Computed values

With PET-MAD scaled to r²SCAN, in a cluster expansion on structures that the potential relaxed and DFT didn't, we obtain for TcGaSi (space group I4/mmm) (pair: Ga Si) (remark: for two elements that lie mostly apart) an order–disorder transition temperature from an MLIP-based cluster expansion scaled to DFT of 3450 K.
Calculations on Sm(IO3)3 (space group No. 14) with r²SCAN yield a rigidity modulus of 20 GPa and a modulus of elasticity of 50 GPa.
With r²SCAN, we obtain for scheelite ThGeO4 a D_calc of 7.99 g/cm^3, a decomposition energy (negative if stable) of -8 meV/atom and a cohesive energy (E_coh) of 6.54 eV atom⁻¹. Experiment gives ThGeO4 (I41/a) a density of 8.05 g/cm³ (scheelite (α), X-ray density).
With r²SCAN, we obtain for Pd2Al (space group No. 62) a bulk modulus of 175 GPa.
Calculations on KHoO2 (space group No. 166) with GW (G0W0 from r²SCAN) (remark: 4f levels left out) yield a computed E_gap of 6.42 eV.
Calculations on a (01-11)-oriented surface of Tl3Te2 (space group No. 164) with r²SCAN yield a work function φ of 4.73 eV.
Calculations on Au2RhIn (space group No. 123) with r²SCAN yield a volume of 17.0 A^3/atom.
With r²SCAN, we obtain for the (105) surface of Pd2Pt3 (space group I4/mmm) (slab: large) an E_ad of H using r²SCAN of -0.63 eV, an E_ad of S using r²SCAN of -2.019 eV and a hydrogen adsorption energy minus sulfur adsorption energy with the r2SCAN meta-GGA functional of 1.39 eV.
With RPBE, we obtain for Zr5BN4 (space group No. 87) a DFT-RPBE CO adsorption energy of -1.303 eV.
Calculations on ScNi4P2 (space group No. 136) with LDA yield an enthalpy of formation of -0.94 eV atom⁻¹.
Calculations on Hf2Ti2N3 (space group No. 12) with r²SCAN yield an enthalpy of formation of -1.77 eV atom⁻¹.
Calculations on a (113)-oriented surface of Fe4AlSi3 (space group No. 123) (no spin) with r²SCAN yield a γ_surf of 2.73 J/m2.
With r²SCAN, we obtain for Bi2MgO4 (space group C2/m) an electron Fröhlich coupling constant α of 1.91, a large-polaron binding energy E_p (electrons) of 105.0 meV, a Fröhlich polaron mass for electrons of 0.701 m0, a Fröhlich α_h of 3.44, a hole Fröhlich polaron binding energy E_pol of 196.0 meV and a Fröhlich polaron mass for holes of 3.749 m0.
With r²SCAN+U+rVV10, we obtain for AgVI3 (space group No. 12) a volume of 33.6 A^3/atom.
Calculations on Ca2PbI6 (space group No. 166) with r²SCAN+rVV10 yield a volume of 41.0 A^3/atom.
Calculations on a (001)-oriented surface of Ba2GeAs2 (space group No. 14) with r²SCAN+rVV10 yield a γ_surf of 0.64 J/m2.
With r²SCAN, we obtain for the (010) surface of Ag16Cu8IrP7Se32 (space group P1) a γ_surf of 0.25 J/m2.
With r²SCAN, we obtain for the (11-1) surface of NiPdSi2 (space group P21/m) (slab: large) an E_ad of F using r²SCAN of -1.321 eV.
With r²SCAN+rVV10, we obtain for a (130)-oriented surface of CaCr4C4 (space group No. 87) a γ_surf of 1.92 J/m2.
With HSE06, we obtain for Be2SnSiP4 (space group No. 82) a computed E_g (direct) of 1.91 eV and a computed band gap with SOC of 1.60 eV.
With r²SCAN, we obtain for Pr17Dy6SbO36 (space group No. 1) a D_calc of 6.62 g/cm^3 and a decomposition energy (negative if stable) of 25 meV/atom.
Calculations on Bi7Zn16AlV8O48 (space group P1) with HSE06 yield a computed band gap with SOC of 3.89 eV.
Calculations on a dilute S solute in Ti3NbC2 (space group R-3m) with r²SCAN yield a heat of solution of sulfur on the carbon sublattice of -2.56 eV, a C-site substitutional solution enthalpy of S at solute saturation of 1.04 eV and a misfit volume of substitutional sulfur on the carbon sublattice of 6.5 Å³.
Calculations on ZnBe3Se4 (space group No. 215) with r²SCAN+U, scaled to measurement yield an E_em(Mn²⁺) from r²SCAN+U of 2.11 eV.